rev-vdW-DF2 predicts that Cd3HgO4 (Pmmm) (remark: doubtful: two programs disagree under rev-vdW-DF2) has an energy of mixing from HgO and CdO in the Pnma structure of 33.18 meV/atom.